Simulation summary

| Formula | Space group | Method | Calculated band gap [eV] |
|---|---|---|---|
| AgBi8Sc7(BO3)16 | P-1 | DFT-r2SCAN | 0.81 |
| SrRu2Ge2 | I4/mmm | DFT-r2SCAN | 0.00 |